Calculations on a (0001) film of Sc2O3 (about 7 Å thick, with Se for the outermost O) with DFT-PBEsol yield a mean distance to the nearest neighbour of 2.397 Å, a height between the outermost atoms of 6.625 Å and a distance from a replaced site to the nearest atom of the rest of the film of 2.609 Å.